Computed values

Calculations on a F-on-O substitution (site 2 of 3) in WPO₅ (C2/c) (on 1 of 20 sublattice sites) with r²SCAN yield a lattice parameter a of 7.022 Å, a unit-cell parameter b of 8.057 Å, a unit-cell parameter c of 7.270 Å, a mean separation between the doped site and its nearest neighbour (NN) of 1.631 Å and a change in average atomic volume of 1.830 %.